DFT results

Within vdW-DF2, SiCl₄ precursor or reactant on an unpassivated cubic TaN (100) surface, distorted (coverage 0.65 per nm², reacted: split into Si (on N) and 4 × Cl (on Ta), 4 Si-Cl bonds opened) (remark: the same calculation in r2SCAN+rVV10 missed its lab check; the thin slab distorts; the surface is metastable, as it has a lower form; other products may be lower) is found to have a reactive chemisorption energy, gas-phase reference (negative = exothermic) of -3.77 eV.